With HSE06 ΔSCF on r2SCAN geometries, we obtain for an O atom (neighbours Ga at 1.89 Å (which has 4 O), Ga at 1.93 Å (4 O), Ga at 1.98 Å (4 O); 2.02 Å from the defect) at an O vacancy (charge +2; the missing O was bonded to 3 Ga; nearest metals Ga at 2.3 Å, Ga at 2.3 Å, Ga at 2.5 Å, Ga at 3.1 Å and Ga at 3.1 Å) in amorphous Ga2O3 (remark: not checked against measurements; a learned potential made the glass; without the cell's charged background, about 0.2 eV higher per unit of positive charge) an O 1s chemical shift in binding energy, referenced to the average of all O sites in the defect-free film of 0.54 eV.